First-principles data

r2SCAN with semicore states run on InGaZnO4 (amorphous, low density, 4.75 g/cm³), O atom (bonded to 3 In at 2.06 to 2.12 Å), defect-free, quenched sample 3 (remark: such values missed their lab check; a learned potential made the glass) finished: electric quadrupole coupling constant C_Q of the O-17 nucleus = 4.15 MHz
LAK on r2SCAN geometries run on amorphous InGaZnO_x (In/Ga/Zn molar ratio 1/3/2), O atom (bonded to 2 In and 1 Ga; 3.49 Å from the defect) at interstitial H (charge -1; as a hydroxyl; nearest metals Ga at 2.4 Å, Ga at 2.5 Å, Ga at 2.5 Å, Ga at 2.7 Å and In at 3.3 Å) (remark: such values missed their lab check; a learned potential made the glass; it may ionize in a larger cell; metals trap two of the electrons, and in HSE06 such forms are almost never as stable as charge +1) finished: electric quadrupole coupling constant C_Q of the O-17 nucleus = 2.60 MHz
HSE06 on r2SCAN geometries run on amorphous InGaZnO_x (In/Ga/Zn molar ratio 4/1/1), O atom (bonded to 2 In and 1 Ga; 3.56 Å from the defect) at an O vacancy holding one H (charge +1; as H on metal; the missing O was bonded to 2 In and 1 Ga; nearest metals In at 2.0 Å, In at 2.2 Å, Ga at 2.9 Å, In at 3.3 Å and In at 3.9 Å) (remark: such values missed their lab check; a learned potential made the glass; includes a lasting rearrangement of the glass) finished: electric quadrupole coupling constant C_Q of the O-17 nucleus = 4.95 MHz
HSE06 on r2SCAN geometries run on amorphous InGaZnO_x (In/Ga/Zn molar ratio 5/1/3), O atom (bonded to 4 In at 2.15 to 2.22 Å) (the 3rd highest in coupling of 3 such), defect-free, quenched sample 1 (remark: such values missed their lab check; a learned potential made the glass) finished: electric quadrupole coupling constant C_Q of the O-17 nucleus = -2.54 MHz
HSE06 on r2SCAN geometries run on amorphous In-Zn oxide (In:Zn = 1:1), O atom (bonded to 3 In and 1 Zn; 3.07 Å from the defect) at an O vacancy holding one H (charge +1; as H on metal; the missing O was bonded to 2 In and 1 Zn; nearest metals Zn at 1.9 Å, In at 1.9 Å, In at 2.1 Å, Zn at 3.4 Å and Zn at 3.5 Å) (remark: such values missed their lab check; a learned potential made the glass; the sign means little, as η is near 1) finished: electric quadrupole coupling constant C_Q of the O-17 nucleus = 1.72 MHz
r2SCAN run on amorphous In-Ga-Zn oxide (In:Ga:Zn = 5:1:6), O atom (bonded to 1 In, 1 Ga and 2 Zn; 2.86 Å from the defect) at interstitial H (charge +1; as a hydroxyl; nearest metals Zn at 2.5 Å, In at 2.5 Å, Ga at 2.6 Å, Zn at 2.7 Å and Zn at 3.0 Å) (remark: such values missed their lab check; a learned potential made the glass; includes a lasting rearrangement of the glass) finished: electric quadrupole coupling constant C_Q of the O-17 nucleus = -2.06 MHz, electric-field-gradient (EFG) asymmetry η = 0.22
LAK on r2SCAN geometries run on amorphous InGaZnO_x (In/Ga/Zn molar ratio 1/2/1), O atom (bonded to 3 Ga; to 1 In and 2 Ga without the defect; 3.93 Å from the defect) at an O vacancy (charge 0; the missing O was bonded to 3 In and 1 Ga; nearest metals In at 1.3 Å, Ga at 2.0 Å, In at 2.4 Å, In at 2.5 Å and Zn at 3.1 Å) (remark: such values missed their lab check; a learned potential made the glass) finished: electric quadrupole coupling constant C_Q of the O-17 nucleus = 5.11 MHz